DFT results

formula; symmetry; system; functional; remark; result
strontium thallium tin chloride SrTl2SnCl6; R3; Sr_Tl⁰ defect (site 2 of 2), calculated in a cell of 30 atoms; HSE; -; "calculated widest DOS gap near the Fermi level EF 1.968 eV; calculated HOMO-LUMO gap 1.655 eV; M_tot per cell 1 μ_B; max. atomic spin moment ms 0.298 μ_B"
calcium rhodium gallium germanide CaRh2GaGe; I4mm; (100) facet, 10.4 Å thick layer; SG4; -; near-Fermi-level density of states (DOS, window half-width ≈ 0.2 eV) 0.569 states/eV per atom
magnesium platinum antimonide Mg2Pt9Sb; P4/mmm; V_Pt⁰ defect (site 2 of 4), calculated in a cell of 24 atoms; r²SCAN; -; "mean outward displacement of first-shell atoms from the defect site -0.032 Å; largest atomic shift in the host crystal 0.140 Å"
intermetallic Ag2Cu7; C2/m; (100) facet, 5.2 Å thick layer; HSE; -; near-Fermi-level density of states (DOS, window half-width ≈ 0.2 eV) 0.240 states/eV per atom
rhombohedral CNi3; -; -; r²SCAN; -; near-Fermi-level density of states (DOS, window half-width ≈ 0.4 eV) 0.581 states/eV per atom
vanadium rhenium molybdenum sulfide V2ReMoS8; Pmm2; Vac_S⁰ defect (next to 2 Re and 1 V), calculated in a cell of 24 atoms; mBEEF; -; near-Fermi-level density of states (DOS, window half-width ≈ 0.4 eV) 0.372 states/eV per atom
intermetallic Nb3WMo4; P4/mmm; Bi_W defect, 1-in-4 replacement; optB88-vdW; -; near-Fermi-level density of states (DOS, window half-width ≈ 0.4 eV) 0.691 states/eV per atom
BrClHTl; Cm; (010) facet, 10.0 Å thick layer; optB88-vdW; -; IP 6.05 eV
silver titanium telluride Ag4TiTe4; I-42m; Sb_Ti defect, 1-in-4 replacement; r²SCAN; -; "calculated widest DOS gap near the Fermi level EF 1.026 eV; calculated HOMO-LUMO gap 0.000 eV"
intermetallic NbPd9Al2; P4/mmm; -; GGA-PBEsol; -; near-Fermi-level density of states (DOS, window half-width ≈ 0.4 eV) 0.492 states/eV per atom
intermetallic TiCoNi2Al2; Cmmm; (010) facet, 18.6 Å thick layer; r²SCAN; -; surface formation energy 1.53 J/m^2
intermetallic Ta2NbRu4Co5; Pm; V_Co⁰ defect (next to 4 Co, 2 Nb, 4 Ru and 2 Ta), calculated in a cell of 24 atoms; HSE; -; near-Fermi-level density of states (DOS, window half-width ≈ 0.4 eV) 0.631 states/eV per atom
MgCuSb; Cmc21; -; LDA; -; near-Fermi-level density of states (DOS, window half-width ≈ 0.4 eV) 0.172 states/eV per atom
W2MoReS8; Imm2; Sb substituting for W, 1 in 4; rVV10; doubtful: the average over energy may be far from the value at the Fermi level itself, and can even change the other way; near-Fermi-level density of states (DOS, window half-width ≈ 0.4 eV) 0.406 states/eV per atom
CsCl-type RuSi; Pm-3m; Ca_Ru defect, 1-in-16 replacement; LDA; doubtful: it includes the strain energy of another functional's geometry; ΔE_sub 3.78 eV
magnesium zinc oxide Mg5ZnO6; R32; -; r2SCAN+SOC; -; "calculated widest DOS gap near the Fermi level EF 3.391 eV; calculated HOMO-LUMO gap 3.391 eV"
zirconium titanium molybdenum carbide Zr3TiMoC5; Cm; V_C⁰ defect (site 3 of 5), calculated in a cell of 30 atoms; TASK; -; near-Fermi-level density of states (DOS, window half-width ≈ 0.4 eV) 0.240 states/eV per atom
strontium palladium antimonide SrPd2Sb2; -; thin (100)-oriented layer, roughly 14 Å in thickness, outermost Pd sites occupied by Ni; HISS; -; work function 4.15 eV
NbZn2Ga; P4/mmm; neutral Ga-on-Nb antisite, 32-atom cell; GGA-PBEsol; -; near-Fermi-level density of states (DOS, window half-width ≈ 0.4 eV) 0.246 states/eV per atom
barium silver nitride Ba4Ag2N; -; thin (010)-oriented layer, ~12 Å thick, indexed on the ordered crystal's axes, outermost Ba replaced by Sr; HSE; -; work function 2.41 eV
intermetallic Sc4RhNi2; R-3m; -; SevenNet-l3i5 (machine-learned potential); -; "C44 34.23 GPa; Poisson's ratio (Voigt–Reuss–Hill average) 0.394; polycrystalline longitudinal sound velocity 4.813 km/s; shear sound speed (polycrystalline) 2.012 km/s; elastic-constant Debye temperature TD 256.4 K"
tantalum tungsten molybdenum sulfide Ta2WMoS8; Imm2; Br_S defect (site 4 of 4), 1-in-16 replacement; vdW-DF2; -; near-Fermi-level density of states (DOS, window half-width ≈ 0.4 eV) 0.501 states/eV per atom
intermetallic V3Cu2; I4/mmm; Zn_Cu defect, 1-in-10 replacement; r²SCAN; -; near-Fermi-level density of states (DOS, window half-width ≈ 0.4 eV) 0.717 states/eV per atom
Ge2MoSi2W; Amm2; (010) facet, 4.6 Å thick layer; LDA; doubtful; near-Fermi-level density of states (DOS, window half-width ≈ 0.2 eV) 0.682 states/eV per atom